With DD-r2SCANH, we obtain for SnGeHgO2Cl2 (Cm) a calculated band-gap energy of 3.4 eV.